Calculated properties

SevenNet-0 (machine-learned potential) predicts that a neutral N interstitial defect in Ti4P3 (I-43d, #220) (28-atom cell, P-rich) has a formation energy of 0.09 eV. PBEsol predicts that a BaPtAuBi2(100) slab (P2_1/m, #11) (10.0 Å film) has an electronic density of states near the Fermi level (within about 0.2 eV) of 0.497 states/eV per atom. r2SCAN predicts that a neutral O interstitial defect in PdZn7 (Fm-3m, #225) (32-atom cell) has a maximum host-atom displacement of 0.190 Å. PBEsol predicts that a Nb3Si2(101) slab (P4/mbm, #127) (7.7 Å film) has a work function φ of 3.92 eV. r2SCAN gives a neutral Te-site vacancy in Ba4BiTeO (Cmcm, #63) (28-atom cell) an average outward relaxation of the first-neighbor shell around the defect of 0.017 Å and a maximum host-atom displacement of 0.146 Å. r2SCAN gives Ba3SrCa2Pd3Ag3 (C2, #5) an electronic density of states near the Fermi level (within about 0.4 eV) of 0.474 states/eV per atom, a Hill-averaged shear modulus G_H of 15.40 GPa, an isotropic Young's modulus in the Voigt–Reuss–Hill (VRH) scheme of 40.12 GPa, an alloy formation enthalpy from the Amm2 parent compounds BaSrPdAg and BaCaPdAg of 1.047 meV per atom, an isotropic Poisson ratio (VRH) of 0.303 and a v_L (polycrystal) of 3.097 km/s. HSE06 predicts that a Zr8Au(101) slab (I4/mmm, #139) (11.6 Å film) has an electronic density of states near the Fermi level (within about 0.2 eV) of 0.918 states/eV per atom. r2SCAN gives Te replacing Zn in ilmenite-type zinc metagermanate (R-3, #148) (1 in 8) a calculated HOMO-LUMO gap of 0.621 eV.